[PBE] Ni2CrTiB2 [P-62m]: largest spin moment on one atom = 0.900 μB